At the r²SCAN level, Mg₅AgAl (C2/c) shows a density of 2.94 g/cm³.

At the r²SCAN level, Sc2Mg5Zn (Amm2) shows a density of 2.69 g/cm³.

At the r2SCAN+rVV10 level, C₁₂H₁₀CdN₂O₄ (I4₁22) shows a density of 2.01 g/cm³.

According to r2SCAN+U, KSrCrO₄ (Pnma) (remark: elastically unstable) has a density of 3.79 g/cm³.

At the r²SCAN level, CaMgS₂ (Cmcm) (remark: elastically unstable) shows a density of 2.39 g/cm³.

At the r2SCAN+U level, SrHfVO₅ (C2/c) (remark: elastically unstable) shows a density of 5.82 g/cm³.

According to r²SCAN, Sc₂(SO₄)₃ (R3̄c) has a density of 2.49 g/cm³. As measured, Sc2(SO4)3 (R-3) has a density of 2.58 g/cm³ (293 K).

According to r²SCAN, SrIrPdGaSn (P4/nmm) has a density of 8.99 g/cm³.